DFT results

We ran optB88-vdW//rev-vdW-DF2 on the reaction Ru(CH3NC(CH2)NCH3)* → Ru* + CH3NC(CH2)NCH3* on Ru(10-11) (remark: the same calculation in rev-vdW-DF2 missed its lab check) and found that its forward activation barrier from the adsorbed reactant is 0.80 eV. We ran RPBE//rev-vdW-DF2 on the reaction AlHCl2* → AlCl2* + H* on Mo(110) and found that its forward activation barrier from the adsorbed reactant is 0.09 eV and its transition-state level on the energy profile, with the gas-phase reactant as zero is -1.58 eV.